DFT results

Crystal; lab value; Method; Remark; Result
AlGaN2 (100) [wurtzite (11-20)] contacted by ScPd3 (110), lattice match 2; -; r2SCAN+rVV10 with HSE06 band edges; this method failed a lab check: a barrier's change between two metals on one substrate; "n-type SBH 2.29 eV; p-type SBH 2.10 eV"
AlSb (100) contacted by Co2FeAl (100); -; r2SCAN+rVV10 with HSE06 band edges; this method failed a lab check: a barrier's change between two metals on one substrate; "n-type SBH 1.05 eV; p-type SBH 0.508 eV"
GaSe monolayer/Cu (100); -; r2SCAN+rVV10 with HSE06 band edges; this method failed a lab check: a barrier's change between two contacts, against spectra; "n-type SBH 0.708 eV; p-type SBH 2.28 eV"
CdCl2 (0001) contacted by YGe (010); -; r2SCAN+rVV10 with HSE06 band edges; this method failed a lab check: a barrier's change between two metals on one substrate; "n-type SBH 0.304 eV; p-type SBH 4.56 eV"
Ba2ZnBi2 (010) contacted by TiSi (110); -; r2SCAN+rVV10 with HSE06 band edges; this method failed a lab check: a barrier's change between two metals on one substrate; "n-type SBH 0.150 eV; p-type SBH -0.118 eV"
I4/mmm In(101) on P63/mmc BN(0001); -; r2SCAN+rVV10 with HSE06 band edges; this method failed a lab check: a barrier's change between two metals on one substrate; "n-type SBH 2.46 eV; p-type SBH 3.05 eV"
SrO (100) contacted by Co2Si (001); -; r2SCAN+rVV10 with HSE06 band edges; this method failed a lab check: a barrier's change between two metals on one substrate; "n-type SBH 1.32 eV; p-type SBH 3.45 eV"
hexagonal BN (0001) contacted by Zr2Si (101); -; r2SCAN+rVV10 with HSE06 band edges; this method failed a lab check: a barrier's change between two metals on one substrate; "n-type SBH 1.32 eV; p-type SBH 4.20 eV"
monolayer SnS on 1T-TaS2; -; r2SCAN+rVV10 with HSE06 band edges; this method failed a lab check: a barrier's change between two contacts, against spectra; "n-type SBH 1.80 eV; p-type SBH 0.337 eV"
SrO (100) contacted by LaZn (110), lattice match 2; -; r2SCAN+rVV10 with HSE06 band edges; this method failed a lab check: a barrier's change between two metals on one substrate; "n-type SBH 0.526 eV; p-type SBH 4.25 eV"
cubic HfO2 (110) contacted by Au (110); Au on HfO2: Schottky barrier for electrons 3.7 eV (ALD film on (100) Si, internal photoemission); r2SCAN+rVV10 with HSE06 band edges; this method failed a lab check: a barrier's change between two metals on one substrate; "n-type SBH 2.78 eV; p-type SBH 2.65 eV"
BAs (110) contacted by Au (110); -; r2SCAN+rVV10 with HSE06 band edges; this method failed a lab check: a barrier's change between two metals on one substrate; "n-type SBH 1.37 eV; p-type SBH 0.380 eV"
Pm-3m Fe4N(110) on R-3c LaAlO3(11-20), fit 3; -; r2SCAN+rVV10 with HSE06 band edges; this method failed a lab check: a barrier's change between two metals on one substrate; "n-type SBH 1.42 eV; p-type SBH 3.83 eV"
tetragonal GeO2 (100) contacted by NiB (010), lattice match 2; -; r2SCAN+rVV10 with HSE06 band edges; this method failed a lab check: a barrier's change between two metals on one substrate; "n-type SBH -0.202 eV; p-type SBH 3.95 eV"
CaGa4O7 (100) contacted by RuO2 (101); -; r2SCAN+rVV10 with HSE06 band edges; this method failed a lab check: a barrier's change between two metals on one substrate; "n-type SBH 1.22 eV; p-type SBH 3.26 eV"
LiI (100) contacted by YP (100); -; r2SCAN+rVV10 with HSE06 band edges; this method failed a lab check: a barrier's change between two metals on one substrate; "n-type SBH 2.81 eV; p-type SBH 2.15 eV"
SnSe monolayer/NbC (100); -; r2SCAN+rVV10 with HSE06 band edges; "the sheet didn't stay whole; this method failed a lab check: a barrier's change between two contacts, against spectra"; "n-type SBH 0.407 eV; p-type SBH 1.14 eV"
BaO (100) contacted by Y4C5 (110); -; r2SCAN+rVV10 with HSE06 band edges; this method failed a lab check: a barrier's change between two metals on one substrate; "n-type SBH -0.0832 eV; p-type SBH 3.31 eV"
K2O (111) contacted by TiN (100); -; r2SCAN+rVV10 with HSE06 band edges; this method failed a lab check: a barrier's change between two metals on one substrate; "n-type SBH 2.36 eV; p-type SBH 0.850 eV"
NaCl (100) contacted by NbPd3 (001); -; r2SCAN+rVV10 with HSE06 band edges; this method failed a lab check: a barrier's change between two metals on one substrate; "n-type SBH 1.41 eV; p-type SBH 5.27 eV"
SnO monolayer/TiSe2; -; r2SCAN+rVV10 with HSE06 band edges; this method failed a lab check: a barrier's change between two contacts, against spectra; "n-type SBH 2.99 eV; p-type SBH 1.00 eV"
MgTiO3 (0001) contacted by Al (111); -; r2SCAN+rVV10 with HSE06 band edges; this method failed a lab check: a barrier's change between two metals on one substrate; "n-type SBH 0.905 eV; p-type SBH 4.36 eV"
4H-SiC with an a-Al0.9Si0.1O0.94N0.4 overlayer; -; r2SCAN with hybrid band edges; "a learned potential made the glass; this method failed a lab check: barrier for electrons"; band offset CBM(Al0.9Si0.1O0.94N0.4) − CBM(4H-SiC) 0.923 eV
hexagonal GaN (10-10) contacted by NdMg2 (111); -; r2SCAN+rVV10 with HSE06 band edges; "this method failed a lab check: a barrier's change between two metals on one substrate; 4f levels left out"; "n-type SBH 0.571 eV; p-type SBH 2.63 eV"
Cu on top of ZnTe (110); -; r2SCAN with HSE06 band edges; "this method failed a lab check: a barrier's change between two contacts on one III–V crystal; this method failed a lab check: a barrier's change between two nitrides or other such compounds on Si or Ge"; "n-type SBH 1.06 eV; p-type SBH 0.902 eV"
CaS (100) contacted by NiGe (001); -; r2SCAN+rVV10 with HSE06 band edges; this method failed a lab check: a barrier's change between two metals on one substrate; "n-type SBH 1.06 eV; p-type SBH 2.34 eV"
Ni(001) on HfO2(100) (polar orthorhombic hafnia structure); Ni on HfO2: Schottky barrier for electrons 3.4 eV (ALD film on (100) Si, internal photoemission); r2SCAN+rVV10 with HSE06 band edges; -; n-type SBH 2.07 eV
monolayer antimonene on graphite; -; r2SCAN+rVV10 with HSE06 band edges; this method failed a lab check: a barrier's change between two contacts, against spectra; "n-type SBH 1.20 eV; p-type SBH 0.272 eV"
orthorhombic CaSnO3 (010) contacted by In (101); -; r2SCAN+rVV10 with HSE06 band edges; this method failed a lab check: a barrier's change between two metals on one substrate; "n-type SBH 0.976 eV; p-type SBH 3.23 eV"
Gd on top of Si (110); "Gd on Si: Schottky barrier for electrons 0.37 eV (n-type; contact is a silicide of the listed metal)"; r2SCAN with HSE06 band edges; 4f levels left out; "n-type SBH 0.401 eV; p-type SBH 0.718 eV"
P63/mmc Ru(10-11) on P63mc ZnO(10-10); "Ru on ZnO: Schottky barrier for electrons 0.92 eV ((0001) face, organic clean, air exposed; ideality factor 1.0, I-V)"; r2SCAN+rVV10 with HSE06 band edges; this method failed a lab check: a barrier's change between two metals on one substrate; "n-type SBH 0.133 eV; p-type SBH 2.39 eV"
Ru (0001)/MgWO4 (010) stack; -; r2SCAN+rVV10 with HSE06 band edges; -; n-type SBH 0.657 eV